Crystal & Symmetry & measured & Theory & Remark & Bulk modulus [GPa] \\
\hline
B2 ScAl & Pm-3m & - & PBEsol & - & 81 \\
wurtzite InSb & - & InSb (F-43m): bulk modulus 48.31 GPa & r2SCAN & - & 43 \\
β-LiAsSe2 & - & - & PET-MAD-S 1.6 (machine-learned potential) & doubtful: the cell is unstable against strain in DFT & 20 \\
Rb6Cl5Br & Cmmm & - & PET-OMAD-S (machine-learned potential) & - & 19 \\
ordered Sn0.5Si1.5GeC & Pmm2 & - & PET-OMAD-S (machine-learned potential) & doubtful: it relaxed to a cell whose proportions differ from the given one's by over 8% & 107 \\
Fe5Co2Pd3 & P4/mmm & - & EAM (force field) & - & 167 \\
Ca2NF & P-3m1 & - & PET-MAD-S 1.6+D3(BJ) (machine-learned potential) & - & 74 \\
PbCu2S2 & I4/mmm & - & AM05 & - & 79 \\
L12 LuAl3 & - & - & r2SCAN & - & 88 \\
antiperovskite Ca3SnO & - & - & optB86b-vdW & - & 60 \\
Eu6ZnIn & P-6m2 & - & PET-OMat-S (machine-learned potential) & - & 18 \\
Cu & Fm-3m & bulk modulus 131 GPa & PBE & - & 138 \\
ordered Ba0.5Sr0.5RuO3 & Amm2 & - & SevenNet-0 (machine-learned potential) & - & 136 \\
Fe2Co3Ni3 & Pmmm & - & PET-OMat-S (machine-learned potential) & - & 181 \\
Ga3PAs2 & I-4m2 & - & PBE & - & 68 \\
ordered GaP0.6As0.2Sb0.2 & Cm & - & PET-OMAD-S (machine-learned potential) & - & 67 \\